compound, symmetry, case, functional, remark, energy per atom referenced to the I4mm atomic arrangement [meV atom⁻¹]
Ca4PSbO, Amm2, Amm2 order with 67% unlike pairs, RPBE, doubtful: it includes the strain energy of another functional's geometry, 16.24
Ce₂GaSb₄As, Cmmm, -, DFT (PBEsol), -, 1.003